First-principles data

Y2RuIn (P4/mmm) was studied in r2SCAN, where its Y 4d partial density of states at the Fermi level per eV per Y atom equals 0.36, its Ru 4d partial density of states at the Fermi level per eV per Ru atom equals 0.32, its In 5s partial density of states at the Fermi level per eV per In atom equals 0.019 and its In 5p partial density of states at the Fermi level per eV per In atom equals 0.40.
Within r2SCAN, SrMgGe2 (Pnma) is found to have a Sr 4d partial density of states at the Fermi level per eV per Sr atom of 0.31, a Ge 4s partial density of states at the Fermi level per eV per Ge atom of 0.064 and a Ge 4p partial density of states at the Fermi level per eV per Ge atom of 0.22.
tetragonal Ca2Mg5N2P3 (I4/mmm) was studied in r2SCAN, where its Ca 3d partial density of states at the Fermi level per eV per Ca atom equals 0.11, its P 3p partial density of states at the Fermi level per eV per P atom equals 0.90 and its N 2p partial density of states at the Fermi level per eV per N atom equals 0.51.
Within r2SCAN, cubic CuGaMn4Se8 (F-43m) is found to have a Cu 3d partial density of states at the Fermi level per eV per Cu atom of 0.28, a Mn 3d partial density of states at the Fermi level per eV per Mn atom of 0.31, a Ga 4s partial density of states at the Fermi level per eV per Ga atom of 0.033, a Ga 4p partial density of states at the Fermi level per eV per Ga atom of 0.040 and a Se 4p partial density of states at the Fermi level per eV per Se atom of 0.43.
Within r2SCAN, orthorhombic AsLaS (Pnma) is found to have a La 5d partial density of states at the Fermi level per eV per La atom of 0.00, a La 4f partial density of states at the Fermi level per eV per La atom of 0.00, an As 4s partial density of states at the Fermi level per eV per As atom of 0.001, an As 4p partial density of states at the Fermi level per eV per As atom of 0.004 and a S 3p partial density of states at the Fermi level per eV per S atom of 0.00.
Within r2SCAN, La2Rh4ZnSn3 (P-4m2) is found to have a La 5d partial density of states at the Fermi level per eV per La atom of 0.95, a La 4f partial density of states at the Fermi level per eV per La atom of 0.11, a Rh 4d partial density of states at the Fermi level per eV per Rh atom of 0.56, a Zn 3d partial density of states at the Fermi level per eV per Zn atom of 0.014, a Sn 5s partial density of states at the Fermi level per eV per Sn atom of 0.042 and a Sn 5p partial density of states at the Fermi level per eV per Sn atom of 0.59.
rhombohedral SiTi5 (R32) was studied in r2SCAN, where its Ti 3d partial density of states at the Fermi level per eV per Ti atom equals 0.78 and its Si 3p partial density of states at the Fermi level per eV per Si atom equals 0.14.
Sr2CuGeSi2 (Fmmm) was studied in r2SCAN, where its Sr 4d partial density of states at the Fermi level per eV per Sr atom equals 0.14, its Cu 3d partial density of states at the Fermi level per eV per Cu atom equals 0.031, its Ge 4s partial density of states at the Fermi level per eV per Ge atom equals 0.002, its Ge 4p partial density of states at the Fermi level per eV per Ge atom equals 0.098 and its Si 3p partial density of states at the Fermi level per eV per Si atom equals 0.13.